Crystal, Symmetry, Method, E_form [eV atom⁻¹]
At2Mg, "I-42d, no. 122", r²SCAN, -1.22